Crystal; Space group; Case; Functional; Workfunction [eV]; measured
PmCd2Sn; P4/mmm, #123; (111) face; r²SCAN; 3.72; -
Ru5Rh7; Cmmm, #65; (061) face; RPBE; 4.88; -
Zr2CSe MAX phase; P63/mmc, #194; (10-10) face; r2SCAN+rVV10; 3.51; -
V3Te4; C2/m; (20-1) surface; r²SCAN; 4.91; -
Hf3GaC; Cmcm, #63; (010) face; r²SCAN; 4.88; -
MnFe4; Fmmm, #69; (110) face; r²SCAN; 4.02; -
Zr3Ti2Si3; P63/mcm, #193; (11-22) face; PBEsol; 3.80; -
TiRh4Be3; P4/mmm, #123; (113) face; r²SCAN; 4.49; -
Sc3InS; Pnma, #62; (001) face; r2SCAN+rVV10; 2.83; -
Zr2CoP; P21/m, #11; (100) face, no spin; PBEsol; 3.85; -
B2 NiSi; Pm-3m, #221; (100) face, no spin; r²SCAN; 4.98; NiSi (Pnma): work function 4.82 eV
Th2Tl; I4/mcm; (332) surface; PBEsol; 3.61; -
LaScPt; P4/nmm, #129; (103) face; r2SCAN+rVV10; 3.08; -
B11 TiAu; P4/nmm, #129; (111) face; PBEsol; 4.13; -
Cu3Au-type PdCu3; -; (211) face; r²SCAN; 4.60; -
As3Te2Se; P-3m1, #164; (0001) face; r2SCAN+D4; 4.23; -